First-principles data

According to G0W0@HSE06 with spin-orbit coupling, HgGeSb2 (I-42d, no. 122) has an E_inv (G0W0, negative for inverted bands) of -0.90 eV, a G0W0 class margin of 0.14 eV and a persistent inversion energy in the single-shot GW approximation of 0.00 eV.